Crystal & Symmetry & System & Theory & Shortest I-Si distance [Å] & Shortest I-Ti distance [Å] & Distance of I from the nearest ideal Si site (a vacated one) [Å] \\
\hline
orthorhombic Si$_{2}$Ti & Cmcm & bound I–vacancy pair, with the vacancy on the Ti site,, I coordination: 10 Si + 3 Ti, one Si relocated (Si site → Ti site) & r2SCAN & 2.70 & 2.71 & 0.08 \\